DFT results

Compound & Symmetry & Case & Theory & Total magnetic moment per atom [Bohr magnetons per atom] \\
\hline
WIrCo$_2$ & Cmcm, no. 63 & (010) in-plane biaxial strain of +1.6% & PBEsol & 0.15 \\